Calculated properties

According to r2SCAN, ScTi3In3 (space group P63/m) has a saturation magnetization of 0.040 T and a spin polarization at the Fermi level of 12 %.

At the r²SCAN+U level, Nb₆MnCs₂Cl₁₈ (space group R-3) shows a saturation magnetization of 0.089 T.